Computed values

Formula & Functional & Remark & log10 of an upper bound on the high-pressure rate constant in s⁻¹ at 200 °C & log10 of an upper bound on the high-pressure rate constant in s⁻¹ at 300 °C & log10 of an upper bound on the high-pressure rate constant in s⁻¹ at 400 °C \\
\hline
gas-phase reaction HfI(OMe)3 → Hf(OMe)3 + I & a collision-limit estimate on r²SCAN-D4//PBE0-D3(BJ) & not checked against measurements & -22.9 & -15.8 & -10.8 \\